Computed values

At the r²SCAN level, CaCdGa$_3$ intermetallic (I-4m2) shows a density of states within about 0.4 eV of the Fermi level of 0.211 states/eV per atom.
At the TM level, manganese telluride (MnTe) (Fm-3m) (remark: not the ground state) shows a density of states within about 0.4 eV of the Fermi level of 0.626 states/eV per atom, a spin polarisation near the Fermi level of -26.17 % and a largest spin moment on one atom of 4.156 μB. In experiments on MnTe (NiAs type, P63/mmc), the ordered moment is 5 μB (for Mn).
According to HSE, SrPtSnSiGe (P4mm) (1 + 1 superlattice) has a density of states within about 0.4 eV of the Fermi level of 0.247 states/eV per atom.
At the HSE level, Au8CuAgIn2 (Pmma) (2 + 2 superlattice) shows a density of states within about 0.4 eV of the Fermi level of 0.246 states/eV per atom.
At the r²SCAN level, zinc-blende GaBi (F-43m) shows a density of states within about 0.4 eV of the Fermi level of 0.090 states/eV per atom.
At the r²SCAN level, barium iron cobalt phosphide (BaFeCoP$_2$) (I-4m2) shows a density of states within about 0.4 eV of the Fermi level of 0.458 states/eV per atom.
At the GGA-PBEsol level, TaVPd intermetallic (P2$_1$/m) (2 + 2 superlattice) shows a density of states within about 0.4 eV of the Fermi level of 0.905 states/eV per atom.
According to GGA-PBEsol, BaAg$_2$SbAs (I4mm) (1 + 1 superlattice) has a density of states within about 0.4 eV of the Fermi level of 0.383 states/eV per atom.
At the r²SCAN level, LaFe2Sn2 (I4/mmm) shows a density of states within about 0.4 eV of the Fermi level of 0.604 states/eV per atom, a spin polarisation near the Fermi level of -49.11 % and a largest spin moment on one atom of 2.986 μB.
According to HISS+SOC, ZrSnS$_2$TeSe (Pm) (2 + 2 superlattice) has a density of states within about 0.4 eV of the Fermi level of 0.126 states/eV per atom.
According to r²SCAN+rVV10, TiNiPt$_2$AlGa (Pmm2) (2 + 2 superlattice) has a density of states within about 0.4 eV of the Fermi level of 0.634 states/eV per atom.
At the r²SCAN+SOC level, Y$_2$FeAu intermetallic (P4/mmm) shows a density of states within about 0.4 eV of the Fermi level of 0.935 states/eV per atom and a largest orbital moment on one atom, in size of 0.045 μB.
At the rMS-RPBEl level, cobalt zinc germanide (CoZnGe) (Amm2) shows a density of states within about 0.4 eV of the Fermi level of 0.555 states/eV per atom.
According to r²SCAN+D3(BJ), 1T-NbSe$_2$ (P-3m1) has a density of states within about 0.4 eV of the Fermi level of 0.522 states/eV per atom.
According to GGA-PBEsol, zirconium indium nitride (Zr$_2$InN) (R-3m) has a density of states within about 0.4 eV of the Fermi level of 0.417 states/eV per atom.
According to GGA-PBEsol, WNbS4 (P-6m2) has a density of states within about 0.4 eV of the Fermi level of 0.378 states/eV per atom.
At the GGA-PBEsol level, Ga$_2$AlBP$_3$Sb (P3m1) (2 + 2 superlattice) shows a density of states within about 0.4 eV of the Fermi level of 0.186 states/eV per atom.
According to DFT-LDA, NbVFe (P4/mmm) (1 + 1 superlattice) has a density of states within about 0.4 eV of the Fermi level of 1.075 states/eV per atom, a spin polarisation near the Fermi level of 17.10 %, a shear modulus (Hill average) of 54.69 GPa, a Young's modulus (Hill average) of 151.9 GPa, a largest spin moment on one atom of 0.775 μB and a magnetocrystalline anisotropy (positive for an easy axis) of -0.001 meV/atom.
At the r²SCAN level, molybdenum tungsten nitride (MoWN$_2$) (P-6m2) (1 + 1 superlattice) shows a density of states within about 0.4 eV of the Fermi level of 0.542 states/eV per atom.
At the r²SCAN level, neodymium gallium antimonide (NdGa$_2$Sb) (P4/mmm) shows a density of states within about 0.4 eV of the Fermi level of 1.008 states/eV per atom, a spin polarisation near the Fermi level of 57.52 % and a largest spin moment on one atom of 2.834 μB.
At the HSE level, Mo6AlPt (Pm-3) (1 + 1 superlattice) shows a density of states within about 0.4 eV of the Fermi level of 0.411 states/eV per atom.
According to DFT-LDA, TiZrSSe$_3$ (Pm) has a density of states within about 0.4 eV of the Fermi level of 0.280 states/eV per atom.
At the r²SCAN level, La$_2$Y$_2$PTeSe$_2$ (P2/m) (2 + 2 superlattice) shows a density of states within about 0.4 eV of the Fermi level of 0.427 states/eV per atom.
At the AM05 level, Sc$_2$HfTiRu$_2$Co$_2$ (P4mm) (1 + 1 superlattice) shows a density of states within about 0.4 eV of the Fermi level of 0.514 states/eV per atom, a spin polarisation near the Fermi level of 2.62 % and a largest spin moment on one atom of 0.378 μB.